Simulation summary

## GdCuSn (space group P6_3mc)
DFT (r2SCAN) results
electrons per atom (filled shells, Sn 5s): 1.4
band centre from the Fermi level (filled shells, Sn 5s): -7.85 eV
electrons per atom (filled shells, Sn 5p): 3.2
band centre from the Fermi level (filled shells, Sn 5p): -2.51 eV

## Hf2NbSn (space group P4/mmm)
DFT (r2SCAN) results
electrons per atom (filled shells, Hf 5d): 3.0
band centre from the Fermi level (filled shells, Hf 5d): -1.75 eV
electrons per atom (filled shells, Nb 4d): 4.5
band centre from the Fermi level (filled shells, Nb 4d): -1.28 eV
electrons per atom (filled shells, Sn 5s): 1.2
band centre from the Fermi level (filled shells, Sn 5s): -8.33 eV

## K2NaCeCl6 (space group P2_1/c)
r²SCAN+U results
electrons per atom (filled shells, K 3p): 6.0
band centre from the valence band top (filled shells, K 3p): -13.22 eV
electrons per atom (filled shells, Ce 5d): 1.6
electrons per atom (filled shells, Ce 4f): 1.2
band centre from the valence band top (filled shells, Ce 4f): -0.24 eV
electrons per atom (filled shells, Cl 3p): 5.6

## Nd2Ru3Ge5 (space group Ibam)
DFT (r2SCAN) results
electrons per atom (filled shells, Nd 5d): 2.2
band centre from the Fermi level (filled shells, Nd 5d): -2.76 eV
electrons per atom (filled shells, Ru 4d): 7.5
band centre from the Fermi level (filled shells, Ru 4d): -2.40 eV
electrons per atom (filled shells, Ge 4s): 1.3
band centre from the Fermi level (filled shells, Ge 4s): -9.05 eV

## C8H3ClN3OS4 (space group Pna2_1)
r²SCAN+rVV10 results
electrons per atom (filled shells, N 2p): 3.4
band centre from the Fermi level (filled shells, N 2p): -5.19 eV
electrons per atom (filled shells, S 3p): 3.5
band centre from the Fermi level (filled shells, S 3p): -5.36 eV
electrons per atom (filled shells, Cl 3p): 5.0
band centre from the Fermi level (filled shells, Cl 3p): -5.51 eV

## Cu5Zn (space group C2/m)
DFT (r2SCAN) results
electrons per atom (filled shells, Cu 3d): 9.8
band centre from the Fermi level (filled shells, Cu 3d): -3.16 eV
electrons per atom (filled shells, Zn 3d): 10
band centre from the Fermi level (filled shells, Zn 3d): -7.74 eV

## CaMgGa2 (space group Pnma)
DFT (r2SCAN) results
electrons per atom (filled shells, Ga 4s): 1.3
band centre from the Fermi level (filled shells, Ga 4s): -6.32 eV
electrons per atom (filled shells, Ga 4p): 3.0
band centre from the Fermi level (filled shells, Ga 4p): -2.17 eV

## LiCrAsO (space group Pmma)
DFT (r2SCAN) results
electrons per atom (filled shells, O 2p): 5.1
band centre from the Fermi level (filled shells, O 2p): -3.91 eV

## BaSr2Sn3O9 (space group C2)
DFT (r2SCAN) results
electrons per atom (filled shells, Ba 5p): 5.9
band centre from the valence band top (filled shells, Ba 5p): -10.00 eV
electrons per atom (filled shells, Sn 5s): 0.6
band centre from the valence band top (filled shells, Sn 5s): -6.58 eV
electrons per atom (filled shells, Sn 5p): 0.9
band centre from the valence band top (filled shells, Sn 5p): -3.74 eV

## LaPdPtZn2 (space group Imm2)
DFT (r2SCAN) results
electrons per atom (filled shells, Pt 5d): 9.1
band centre from the Fermi level (filled shells, Pt 5d): -3.45 eV
electrons per atom (filled shells, Zn 3d): 10
band centre from the Fermi level (filled shells, Zn 3d): -7.38 eV

## Rb4TlBr6 (space group P4/mnc)
r²SCAN+rVV10 results
electrons per atom (filled shells, Rb 4p): 6.0
band centre from the Fermi level (filled shells, Rb 4p): -10.43 eV
electrons per atom (filled shells, Tl 6s): 1.6
band centre from the Fermi level (filled shells, Tl 6s): -4.94 eV
electrons per atom (filled shells, Tl 6p): 1.2
electrons per atom (filled shells, Br 4p): 5.6

## Zr2Cr4Fe3C3 (space group C2/c)
DFT (r2SCAN) results
electrons per atom (filled shells, C 2p): 3.2
band centre from the Fermi level (filled shells, C 2p): -4.59 eV